NbSnSi6C4Ge4 [Amm2] / PET-OMAD-S (machine-learned potential) / lowest zone-center optical phonon frequency (negative if imaginary): -135.2 1/cm
In2Al4As5Sb [P3m1] / MACE-MPA-0+D3(BJ) (machine-learned potential) / lowest zone-center optical phonon frequency (negative if imaginary): 31.78 1/cm
CoPdNi₅ [Imm2, No. 44] / PET-OMat-S (machine-learned potential) / lowest zone-center optical phonon frequency (negative if imaginary): 85.69 1/cm
RbLiMoO4 [P63] / GGA-PBEsol / lowest zone-center optical phonon frequency (negative if imaginary): 28.85 1/cm / orientationally averaged electronic relative permittivity εr,∞: 2.691 / isotropically averaged refractive index n(λ → ∞): 1.641 / linear birefringence (e-ray index minus o-ray index): 0.003
SrMgZn2In2 [P-3m1] / GGA-PBEsol / lowest zone-center optical phonon frequency (negative if imaginary): 44.28 1/cm
LiNbRhIn [F4̄3m, No. 216] / MACE-MPA-0 (machine-learned potential) / lowest zone-center optical phonon frequency (negative if imaginary): 182.1 1/cm
BaCaHf₂O₆ [Amm2, No. 38] / SevenNet-l3i5 (machine-learned potential) / lowest zone-center optical phonon frequency (negative if imaginary): -80.90 1/cm
KLiSn₄Cl₁₀ [I422, No. 97] / MACE-MPA-0 (machine-learned potential) / lowest zone-center optical phonon frequency (negative if imaginary): -164.0 1/cm
Pb₂TiBiSe₆ [R3̄, No. 148] / PET-OMat-S (machine-learned potential) / lowest zone-center optical phonon frequency (negative if imaginary): -56.91 1/cm
TlVN₂ [Fd3̄m, No. 227] / PET-MAD-S 1.6 (machine-learned potential) / lowest zone-center optical phonon frequency (negative if imaginary): -214.5 1/cm
Li6TeO6 [R-3] / r²SCAN / lowest zone-center optical phonon frequency (negative if imaginary): 121.5 1/cm / orientationally averaged electronic relative permittivity εr,∞: 2.900 / isotropically averaged refractive index n(λ → ∞): 1.703 / linear birefringence (e-ray index minus o-ray index): -0.001
RuCoPt₂Al₆ [P3m1, No. 156] / GGA-PBEsol / lowest zone-center optical phonon frequency (negative if imaginary): 69.67 1/cm